First-principles data

Compound; Symmetry; System; Method; Remark; Result
Cu₃AsS₄; P4̄3m; Nb substitutional on Cu (Nb_Cu), 1 out of 12; LDA; doubtful: the average over energy may be far from the value at the Fermi level itself, and can even change the other way; density of states within about 0.4 eV of the Fermi level 0.332 states/eV per atom
Fe₃Pt₄PdNi₄; Pm; -; PBEsol; -; "density of states within about 0.4 eV of the Fermi level 0.968 states/eV per atom; spin polarisation near the Fermi level -52.31 %; largest spin moment on one atom 3.118 μB"
Ni; Fm-3m; Be substituting for Ni, 1 in 27; r2SCAN; -; "density of states within about 0.4 eV of the Fermi level 1.096 states/eV per atom; spin polarisation near the Fermi level -72.68 %; net spin moment of the cell 18.46 μB; largest spin moment on one atom 0.807 μB"
NbW₃Se₆Te₂; P3m1; -; LDA; -; density of states within about 0.4 eV of the Fermi level 0.270 states/eV per atom
SrZn₂In; R3m; -; r2SCAN; -; density of states within about 0.4 eV of the Fermi level 0.439 states/eV per atom
Pd20Te7; R-3; -; r2SCAN+D3(BJ)-ATM; -; density of states within about 0.4 eV of the Fermi level 0.427 states/eV per atom
Nb₅VMo₆Si₄; C2; -; r2SCAN; -; "density of states within about 0.4 eV of the Fermi level 0.427 states/eV per atom; energy of mixing from V3Mo3Si2 and Nb3Mo3Si2 in the R32 structure 11.15 meV/atom"
Ti₂MoCo; P4/mmm; Ni substitutional on Co (Ni_Co), 1 out of 8; r2SCAN; -; "density of states within about 0.4 eV of the Fermi level 0.801 states/eV per atom; spin polarisation near the Fermi level 2.71 %; net spin moment of the cell 3.017 μB; largest spin moment on one atom 1.089 μB"
NpSbSe; P4/nmm; neutral N at an interstitial site (Nᵢ), supercell size: 24 atoms; AM05+SOC; -; "density of states within about 0.4 eV of the Fermi level 1.694 states/eV per atom; net spin moment of the cell 25.85 μB; largest spin moment on one atom 3.332 μB; largest orbital moment on one atom, in size 3.288 μB"
Y₈Si₃PTe₄; R3̄m; -; mBEEF; -; density of states within about 0.4 eV of the Fermi level 0.194 states/eV per atom
Sr2CuO2Cl2; I4/mmm; neutral Cl vacancy, 35-atom cell; HSE06; -; density of states within about 0.4 eV of the Fermi level 0.075 states/eV per atom
SrLa₂Bi₉; P4/mmm; Mg substitutional on Bi (Mg_Bi) (site 2 of 4), 1 out of 18; PBEsol; -; density of states within about 0.4 eV of the Fermi level 0.514 states/eV per atom
Y₃Pd₈Au; Cm; Cu substitutional on Pd (Cu_Pd) (site 4 of 4), 1 out of 24; HSE06; -; density of states within about 0.4 eV of the Fermi level 0.280 states/eV per atom
Mg₂RhAl₃; R3̄m; Ir substitutional on Rh (Ir_Rh), with 12.5% iridium; r2SCAN; -; density of states within about 0.4 eV of the Fermi level 0.334 states/eV per atom
Hf2PdAl3; P63/mmc; -; rMS-RPBEl; -; density of states within about 0.4 eV of the Fermi level 0.782 states/eV per atom
Ba3AlSn2O9; P-3m1; neutral O vacancy (next to 2 Sn), 30-atom cell; HSE03+SOC; -; density of states within about 0.4 eV of the Fermi level 0.000 states/eV per atom
SnGeIn4Se8; R3m; neutral In vacancy (6-fold site), 28-atom cell; HISS; -; density of states within about 0.4 eV of the Fermi level 0.155 states/eV per atom
Ta₃MoSi₂C₆; P3m1; -; TASK; -; density of states within about 0.4 eV of the Fermi level 0.336 states/eV per atom
TiTaAlC; P6̄m2; S substitutional on C (S_C), 1 out of 8; LDA; -; density of states within about 0.4 eV of the Fermi level 0.401 states/eV per atom
Sc6C2PSe3; P-1; -; r2SCAN+D3(BJ)-ATM; -; density of states within about 0.4 eV of the Fermi level 0.224 states/eV per atom
YCu4Al2; I4/mmm; -; vdW-DF-C09; -; density of states within about 0.4 eV of the Fermi level 0.363 states/eV per atom
Cs₂OsCl₄Br₂; I4/mmm; neutral Cl antisite on the Br site (Cl_Br), supercell size: 36 atoms; optB88-vdW; -; "density of states within about 0.4 eV of the Fermi level 0.472 states/eV per atom; spin polarisation near the Fermi level -81.21 %; net spin moment of the cell 7.913 μB; largest spin moment on one atom 1.298 μB"
NbW3S6Se2; P-6m2; neutral W interstitial, 36-atom cell; r2SCAN; -; density of states within about 0.4 eV of the Fermi level 0.199 states/eV per atom
Sn₄BiTe₅; I4/m; Se substitutional on Te (Se_Te) (next to 1 Bi and 5 Sn), 1 out of 15; HSE06; -; density of states within about 0.4 eV of the Fermi level 0.339 states/eV per atom